We ran r2SCAN+rVV10 on AuSnSe2 (R-3m) and found that its mean Bader basin volume (Au) is 35.4 Å³, its mean Bader basin volume (Sn) is 20.3 Å³ and its mean Bader basin volume (Se) is 30.1 Å³.
When HfZrNiRh (F-43m) is calculated with r2SCAN, the states at the Fermi level is 0.86 per eV per atom.
We ran HSE06 on Na3(H2SO4)(HSO4)3 (P1) and found that its calculated band gap is 7.77 eV.
When Ni2InGeO6 (P1) is calculated with r2SCAN+U, the Neel temperature is 117 K, the mean field temperature is 180 K, the Curie Weiss temperature is 59 K, the magnon bandwidth is 116 meV, the fastest magnon speed is 11 km/s and the slowest magnon speed is 8.9 km/s.
We ran r2SCAN on VMo2Cr (Fm-3m) and found that its unscreened plasma energy of free electrons is 7.02 eV, its lowest plasmon is 11.14 eV, its sunlight absorbed by an opaque piece is 33 %, its daylight through a 10 nm film is 12 % and its mean interband ε2 from 800 to 2500 nm is 44.
We ran r2SCAN on Ba2H3Cl (P-3m1) and found that its mean Bader charge (Ba) is 1.47 e, its mean Bader charge (H) is -0.70 e and its mean Bader charge (Cl) is -0.84 e.
When NaCr(CO3)(SO4) (P21) is calculated with r2SCAN+U, the net magnetic moment is 0.00 μB per atom.
When LaPt4Zn2Al (R-3m) is calculated with r2SCAN, the unscreened plasma energy of free electrons is 4.87 eV, the least unscreened plasma energy over polarisations is 3.95 eV, the lowest plasmon is 12.39 eV, the plasmonic quality −ε1/ε2 at 633 nm is 0.55, the sunlight absorbed by an opaque piece is 34 % and the daylight through a 10 nm film is 28 %.
When MnRh4Ge2 (R-3m) is calculated with r2SCAN, the electrons per atom (filled shells, Ge 4p) is 2.7 and the band centre from the Fermi level (filled shells, Ge 4p) is -4.34 eV.
We ran r2SCAN on La3NiSi3 (Imm2) and found that its net magnetic moment is 0.08 μB per atom.
When SrCu2Ga5 (Immm) is calculated with r2SCAN, the permittivity at 633 nm (ε1) is -11 and the permittivity at 633 nm (ε2) is 35.
We ran r2SCAN+U on LaCo3O6 (C2/m) and found that its elastic constant (C44) is 51.8 GPa, its elastic constant (C55) is 54.0 GPa, its elastic constant (C66) is 120 GPa, its elastic constant (C15) is -25.2 GPa, its elastic constant (C25) is 27.5 GPa and its elastic constant (C35) is 1.8 GPa.